{"compound": "reaction cyclo[C(CH3)(O)CHCHCHCH]* → (MeCp)* + O* on Ru(0001)", "method": "rev-vdW-DF2", "remark": "this method missed its lab check", "intrinsic activation energy of the surface step, from the adsorbed reactant [eV]": 0.15}
{"compound": "breakdown of Al(C₂H₅)Cl₂ already adsorbed on Al/Ni-terminated NiAl(110) into AlCl₂* and C₂H₅*", "method": "optB88-vdW//rev-vdW-DF2", "remark": "the same calculation in rev-vdW-DF2 missed its lab check", "intrinsic activation energy of the surface step, from the adsorbed reactant [eV]": 0.70, "transition-state energy relative to the gas-phase reactant [eV]": -1.00}
{"compound": "decomposition of surface-bound MoOBr₃ to surface-bound MoBr₃ and oxygen adatom on Mo(321)", "method": "RPBE//rev-vdW-DF2", "remark": "further bonds break past the saddle; the top lies below the separated reactants or products", "intrinsic activation energy of the surface step, from the adsorbed reactant [eV]": 0.29}
{"compound": "surface reaction cyclo[C(CH₂CH₃)CH₂CH₂CH₂CH](ads) → cyclo[C(CH₂CH₃)CH₂CH₂CHCH](ads) + H(ads) on Ir(211)", "method": "rev-vdW-DF2", "remark": "this method missed its lab check", "intrinsic activation energy of the surface step, from the adsorbed reactant [eV]": 0.26, "transition-state energy relative to the gas-phase reactant [eV]": -2.09}
{"compound": "SiFI(a) → SiI(a) + F(a) on the Si-terminated (111) face of TiSi₂, Strukturbericht C54", "method": "rev-vdW-DF2", "remark": "this method missed its lab check", "intrinsic activation energy of the surface step, from the adsorbed reactant [eV]": 0.80}
{"compound": "decomposition of surface-bound CH₃CHCHC to surface-bound CH₃CCHC and hydrogen adatom on Ni(111)", "method": "rev-vdW-DF2", "remark": "this method missed its lab check", "intrinsic activation energy of the surface step, from the adsorbed reactant [eV]": 0.56}
{"compound": "reaction SiH2N(CH3)2* → SiHN(CH3)2* + H* on Si-terminated ZrSi2(021) (axes c < a < b)", "method": "RPBE//rev-vdW-DF2", "intrinsic activation energy of the surface step, from the adsorbed reactant [eV]": 0.44}
{"compound": "H abstraction from adsorbed cyclo[CH(SiH)CHCHCHCH] giving adsorbed cyclo[CH(Si)CHCHCHCH] and adsorbed H on Ni-terminated δ-Ni₂Si(100) (b < a < c setting)", "method": "RPBE//rev-vdW-DF2", "intrinsic activation energy of the surface step, from the adsorbed reactant [eV]": 0.04}
{"compound": "reaction Rh(Me-amd)* → Rh* + Me-amd* on Rh(111)", "system": "Me-amd: N,N'-dimethylacetamidinate", "method": "RPBE//rev-vdW-DF2", "remark": "the saddle has no imaginary mode on a rigid slab", "intrinsic activation energy of the surface step, from the adsorbed reactant [eV]": 0.05}
{"compound": "the reaction HCHO* → CH2* + O* on Si-terminated hexagonal MoSi2(10-11)", "method": "rev-vdW-DF2", "remark": "this method missed its lab check", "intrinsic activation energy of the surface step, from the adsorbed reactant [eV]": 0.98, "transition-state energy relative to the gas-phase reactant [eV]": -0.93}
{"compound": "the reaction C2H2* → 2 CH* on Si-terminated Mo5Si3(110)", "method": "r2SCAN+rVV10//rev-vdW-DF2", "remark": "the same calculation in rev-vdW-DF2 missed its lab check", "intrinsic activation energy of the surface step, from the adsorbed reactant [eV]": 1.69, "transition-state energy relative to the gas-phase reactant [eV]": -1.25}
{"compound": "decomposition of surface-bound SiH₃OH to surface-bound SiH₂OH and hydrogen adatom on W(110)", "method": "RPBE//rev-vdW-DF2", "remark": "it probably has a faster way to split", "intrinsic activation energy of the surface step, from the adsorbed reactant [eV]": 0.03, "transition-state energy relative to the gas-phase reactant [eV]": -2.16}